| Formula | Space group | Method | Remark | Result |
|---|---|---|---|---|
| Ag1 Au1 Ca1 Si2 | I-4m2 | r²SCAN | metallic, and in good metals electrons carry most of the heat | ratio of bulk to shear moduli (K/G) 2.13; longitudinal sound velocity 4.69 km s⁻¹; transverse speed of sound 2.52 km s⁻¹; mean sound speed 2.81 km s⁻¹; θD 315 K; minimum lattice thermal conductivity 0.76 W m-1 K-1 |
| Al6 Ga12 Zn1 | R-3 | r²SCAN | - | DOS(EF) 0.39 per eV per atom |